DFT results

| Crystal | Symmetry | Case | Method | Remark | Result |
|---|---|---|---|---|---|
| rutile titanium(IV) oxide | - | Mo substitutional on Ti, N↑ − N↓ equivalent to 2 μB at q = 0 and 3 μB at q = -1, higher-lying local minimum at q = 0 | DD-r²SCAN | depends on the cell's size; such values missed their lab check | relaxation energy (charge 0, from the geometry of charge -1) 0.73 eV; Huang Rhys factor (charge 0, from the geometry of charge -1) 16; effective phonon energy (charge 0, along the 0/-1 configuration coordinate) 35 meV; relaxation energy (charge -1, from the geometry of charge 0) 0.64 eV; Huang Rhys factor (charge -1, from the geometry of charge 0) 15; effective phonon energy (charge -1, along the 0/-1 configuration coordinate) 32 meV |
| α-cristobalite SiO2(101) with 4.9 single silanols per nm² | - | band of the Zr-N stretch of N bonded to two C and Zr (mixed with the skeletal bend at N bonded to two C and Zr; the lower in wavenumber of 2 such; one mode per cell) at the reacting site after the step O-SiMe3* + ZrCp(NMe2)3 → O-Zr(C5H5)(NMe2)2* + SiMe3(NMe2) (earlier: SiMe3(NMe2) binds at O-H and loses NMe2 as HNMe2), 1.6 nm² cell | rev-vdW-DF2 | not checked against measurements; the product may have lower forms | infrared intensity (per cell, field normal to the surface) 0.0 km/mol |
| AlHCl(ads) → AlCl(ads) + H(ads) on Al-terminated NiAl(100) | - | - | harmonic transition-state theory on RPBE//rev-vdW-DF2 | - | log10 of the forward rate constant in s⁻¹ (200 °C) 9.9; log10 of the forward rate constant in s⁻¹ (300 °C) 10.5; log10 of the forward rate constant in s⁻¹ (400 °C) 10.9; log10 of the backward rate constant in s⁻¹ (300 °C, per site at unit coverages) 7.1 |
| hydroxylated hexagonal La₂O₃(0001) surface with 10.0 OH/nm² | - | reaction O-Zr(NMe2)3* + H2O → O-Zr(NMe2)2(OH)* + HNMe2 (co-reactant's ligand exchange; following O-H* + Zr(NMe2)4 → O-Zr(NMe2)3* + HNMe2; the grafted Zr is bonded to one O and two OH of the surface), 1.20 nm² surface cell | HSE06-D3(BJ)//r²SCAN+rVV10 | r2SCAN+rVV10 missed its lab check on barriers; a higher saddle may lie on the way; the saddle covers only a later part of the step | activation barrier (from the start of the path) 0.61 eV; transition-state energy (relative to the separated reactants) -0.74 eV; overall barrier (largest rise from any state to a later one, desorption included) 0.73 eV |
| gaseous BMe2(dmp) | - | name: (3-dimethylaminopropyl)dimethylborane | ωB97M-V//ωB97X-D3(BJ) | not checked against measurements | vertical ionization energy 9.08 eV; adiabatic ionization energy 7.81 eV |
| interstitially incorporated Ta in amorphous Hf₄₁Si₁₁N₄₈ | - | geometry-optimized from the largest cavities, site average | RPBE on r²SCAN geometries | not checked against measurements; a learned potential made the glass | solution energy (against bulk Ta) 0.97 eV |
| a-Ga-Zn-O (Ga:Zn = 1:2) containing an F_i defect | - | charge: -1, species: fluoride, F neighbors: Zn 2.00 Å, Zn 2.15 Å, Zn 2.24 Å | DFT-r2SCAN | a learned potential made the glass | highest harmonic wavenumber of the defect's atoms, with the host held 365 cm-1; Bader charge of that F -0.80 e |
| molybdenum monophosphide (MoP) | P6̄m2, #187 | vacancy-assisted Bi migration, Mo-site species + V_Mo pair, chemical-potential range cut off by elemental precipitation or spontaneous vacancies, stability against other compounds not imposed | PBEsol on r²SCAN geometries | the same calculation in r2SCAN missed its lab check; a structure wasn't relaxed in its final electronic state; a saddle isn't fully relaxed; an upper bound; diffusion in real samples may be far faster | activation energy of diffusion with equilibrium vacancies (Mo-rich) 6.06 eV; activation energy of diffusion with equilibrium vacancies (P-rich) 4.54 eV |
| MgZnO2 | Pmc21 | Fe on Mg's site, an ordered alloy | r²SCAN with HSE06 band edges | such peaks were too low in GaN; this method missed its lab check on levels | emission peak if radiative (hole capture at charge 0) 2.39 eV |
| cassiterite (tin(IV) oxide) | - | N substitutional on O, total magnetic moment 0 μB for q = +5 and 1 μB for q = +4 | DFT-HSE06 | it has rearranged away from the named sites; the same atoms are lower as another defect; an unsure charge correction | transition level above valence band (+5/+4) 0.33 eV; transition level below conduction band (+5/+4) 2.53 eV |
| KTaO3 | Pm-3m | cleavage on the (100) plane, cubic perovskite structure, cut between atomic planes 2.00 Å apart, with K and O outermost on one side and Ta and O on the other | DFT-r2SCAN | - | traction (at a rigid opening of 1.4 Å) 12.7 GPa; traction (at a rigid opening of 1.9 Å) 6.08 GPa; traction (at a rigid opening of 2.6 Å) 2.24 GPa; traction (at a rigid opening of 3.6 Å) 0.64 GPa |
| iridium (Ir) | Fm3̄m, #225 | pair of substitutional manganese (replacing iridium) and interstitial hydrogen atoms, 108-atom host supercell | PBEsol on rescaled r²SCAN geometries | not checked against measurements | binding energy (of the most stable configuration found, positive if they attract) 0.162 eV |
| monoclinic ZrO2 | P21/c | Nb on Zr's site next to interstitial F, charge +1, spin 1/2, about C1 symmetry, nucleus: O with 1 F at 2.11 Å, 3 Zr at 2.20 to 2.25 Å and 1 O at 2.25 Å, with the most spin | DFT-HSE06 | a lower, rearranged state exists | net p spin on the atom (in its PAW sphere) 0.627 electrons |
| monoclinic HfO2 | P21/c | Sr on Hf's site, charge -1, spin 1/2, about C1 symmetry, nucleus: Hf with 7 O at 2.03 to 2.28 Å, 3.89 Å from the atom with the most spin | PBEsol on HSE06 geometries | this charge is never the stable one | net spin on the atom (in its Voronoi cell) 0.008 electrons |
| P substituting for Si at the coincidence interface of tetragonal WSi2(110) with Si-terminated 3C-SiC(111) | - | one solute atom per 0.71 nm², matched at 4:9 surface cells, rotated by 0.2°, SiC strained by -1.7% and -2.5% | RPBE | not checked against measurements; an idealized interface, with no sites tried inside the SiC | segregation energy from a substitutional site in bulk WSi2 (negative if bound) (most stable site) -1.02 eV |
| tungsten monocarbide (WC) | P6̄m2, #187 | WC-type, (112̄2)[1̄1̄23] shear, other stress components relaxed | DFT-r2SCAN | - | volume change (at 21% shear strain) 0.9 %; volume change (at 24.5% shear strain) 1.6 %; volume change (at 28% shear strain) 2.6 %; volume change (at 31.5% shear strain) 3.8 % |
| a-In–Ga–Zn–O with cation ratio In:Ga:Zn = 2:1:2 | - | 14 O atoms (those within 4 Å of the defect) at an O vacancy holding one H (charge -1; as H on metal; the missing O was bonded to 3 In and 1 Ga; nearest metals Ga at 1.8 Å, In at 2.2 Å, In at 2.4 Å, In at 2.5 Å and Ga at 3.4 Å) | DFT-r2SCAN | not checked against measurements; a learned potential made the glass; it may ionize in a larger cell; metals trap two of the electrons, and in HSE06 such forms are almost never as stable as charge +1; without the cell's charged background, about 0.2 eV higher per unit of positive charge | mean initial-state O 1s binding-energy shift (relative to the same atoms without the defect) -0.09 eV |
| Be/Ge co-substituted wurtzite GaN with cation-site fractions of 12.5% Be and 12.5% Ge | - | no applied stress, one SQS realization with cell contents Ga₃₆Be₆Ge₆N₄₈ | DFT-PBEsol | not checked against measurements | static permittivity perpendicular to c (at fixed strain) 10.44; static permittivity along c (at fixed strain) 11.71 |
| nitrogen incorporated in place of oxygen in an amorphous Ga-Zn-O network (Ga-to-Zn ratio of 1 to 1) | - | O site originally coordinated by two Ga (1.85, 1.89 Å) and one Zn (1.97 Å), Fermi level at the CBM, referenced to ½N₂ and ½O₂ | DD-PBE0 | a learned potential made the glass; not checked against measurements, and a related check on crystals missed; a single hole may be bound too weakly; one site in one model | formation energy (charge 0) 4.67 eV |
| fluorinated wurtzite ZnO(10-10), with 11.9 F per nm² | - | F atom (in FXe; bonded to Xe) of reacted XeF2 (split into FXe (on O) and F (on Zn)), coverage 0.75 per nm² | PBEsol ΔSCF on r²SCAN+rVV10 geometries | not checked against measurements; the surface is metastable, as it has a lower form; other products may be lower; less sure, as electrons probably drifted into a level that the hole pulls down | core-level F 1s binding-energy shift (relative to F bonded to Xe in gaseous XeF2) -1.52 eV |
| ordered In₀.₂₅Al₀.₇₅P | P4̄3m, #215 | Br substitutional on P, ordered alloy | DFT-HSE06 | a further charge may be stable | highest stable charge 2 e; lowest stable charge 0.00 e |
| amorphous InGaZnO4 of low density (4.75 g/cm³) | - | In atom (bonded to 5 O; 3.78 Å from the defect) at interstitial H (charge -1; as a hydroxyl; nearest metals In at 2.5 Å, Zn at 2.7 Å, Zn at 2.7 Å, In at 3.6 Å and Ga at 3.6 Å) | HSE06 on r²SCAN geometries | such values missed their lab check, which had only other elements; a learned potential made the glass; metals trap two of the electrons, and in HSE06 such forms are almost never as stable as charge +1; the sign means little, as η is near 1 | quadrupole coupling C_Q of ¹¹⁵In -275 MHz |
| a 4-atom Au cluster on Si(111), with one CH3 on each top Si atom | - | lowest form found, unreacted with the surface | DFT-PBEsol | the same calculation in r2SCAN+rVV10 missed its lab check; may include a change of the surface itself; an atom lies within the surface; includes the cost of raising sunken adatoms to the surface; the intact adatom is only metastable; rests on an intact structure that is metastable against reacting with the surface | binding energy per atom against isolated adatoms (positive if bound) 0.80 eV; energy to detach one atom as an isolated adatom 1.83 eV |
| atomic Al adsorbed on Al-terminated γ-TiAl(110) precovered with 17.5 Al per nm² | - | surface cell area 1.37 nm² | optB88-vdW//rev-vdW-DF2 | the same calculation in rev-vdW-DF2 missed its lab check on clean surfaces | formation energy (against Al(s)) 0.06 eV; change in adsorption energy from the clean surface (positive if weaker) -0.14 eV |